An O atom (bonded to 2 In and 2 Zn; 2.94 Å from the defect) at an O vacancy (charge 0; the missing O was bonded to 1 In, 1 Ga and 1 Zn; nearest metals In at 1.8 Å, Zn at 1.9 Å, Ga at 2.3 Å, In at 2.9 Å and In at 3.5 Å) in glassy InGaZnO₄ was studied in HSE06 on r2SCAN geometries (remark: such values missed their lab check; a learned potential made the glass), where its quadrupole coupling C_Q of ¹⁷O equals -2.87 MHz.